{"compound": "boundary diffusion of Ta in hcp Ru along the (11-21)[1-100] symmetric tilt boundary", "method": "r2SCAN meta-GGA", "remark": "this method missed its lab check", "migration barrier of the pair of substitutional Ta and a vacancy on Ru sites (along [1-100]) [eV]": 1.61, "migration barrier of the pair of substitutional Ta and a vacancy on Ru sites (along [11-2-6]) [eV]": 1.61}